DFT results

When Te substituting for As in wurtzite AlAs [P63mc] (1 in 24) is calculated with DFT-LDA (remark: doubtful: it includes the strain energy of another functional's geometry), the energy of substitution is 1.29 eV.